Simulation summary

r²SCAN run on trigonal Al6PAs3Sb2 (No. 156), 4 GPa finished: directional harmonic mean hole mass ⟨1/mh*⟩⁻¹ = 0.285 mₑ
LDA+SOC run on orthorhombic Nb3Ru2Al7 (No. 69) finished: near-Fermi-level density of states (DOS, window half-width ≈ 0.4 eV) = 0.707 states/eV per atom
GGA-PBE run on monoclinic Sc8P3I3 (No. 12), uniaxial strain ε = -1.5% along [001] finished: distance from Sc to its farthest first-shell neighbor = 3.317 Å, avg. transverse strain εT = 0.341 %
PBE+D3(BJ) run on trigonal Sn2SSe2Te (No. 156) finished: near-Fermi-level density of states (DOS, window half-width ≈ 0.2 eV) = 0.458 states/eV per atom
r²SCAN run on W2Mo5N7 (P-6m2), +2% biaxial strain in the (0001) plane (remark: doubtful) finished: E_strain = 17.01 meV atom⁻¹
rev-vdW-DF2 run on orthorhombic Ag4Cu3Sn3 (No. 38), 10 GPa finished: mean atomic volume = 17.3 Å3/atom
SCAN run on Sb2S3, 2D sheet finished: E_vac − E_CBM = 5.11 eV
GGA-PBE run on trigonal WTi2CrN4 (No. 164), cell parameters taken from WMo2CrN4 finished: average nearest-neighbor distance ⟨dNN⟩ = 2.135 Å, average of the 6 shortest interatomic distances from the Ti site = 2.167 Å
GGA-PBE run on trigonal CdZn3S2Se2 (No. 156), uniaxial strain ε = +2.4% along [1-100] finished: mean atomic volume = 23.4 Å3/atom
PET-OMAD-S (machine-learned potential) run on tetragonal BaPbZr2O6 (No. 123), (001)-plane biaxial strain: +0.5% finished: mean atomic volume = 14.5 Å3/atom
MACE-MPA-0 (machine-learned potential) run on Sr2HfMnO6 (P4/mmm) (remark: not the ground state) finished: bulk modulus B0 = 149 GPa
HSE06@PBE run on rhombohedral Ca2SiCO6 (No. 155) finished: calculated VBM–CBM gap = 5.59 eV
GGA-PBEsol run on tetragonal ordered Hf0.5Zr0.5O2 (No. 115) finished: minimum optical phonon frequency ω_min at the Γ point (imaginary modes negative) = 98.33 1/cm, average ε∞ = 5.365, directionally averaged long-wavelength refractive index = 2.316, linear birefringence (e-ray index minus o-ray index) = -0.115
EAM (force field) run on B2 MgPd, uniaxial strain ε = +1% along [001] (remark: without LO-TO splitting) finished: highest phonon wavenumber at q = 0 (without LO–TO splitting) = 282 1/cm
MACE-MPA-0 (machine-learned potential) run on hexagonal HfPtGe (No. 189), 2 GPa finished: mean atomic volume = 16.9 Å3/atom
GGA-PBEsol run on CsRbSiBrI5 (Imm2), +2.4% biaxial strain in the (001) plane, other dimensions held finished: E_strain = 2.813 meV atom⁻¹, mean in-plane normal stress in the tension-positive convention = 0.495 GPa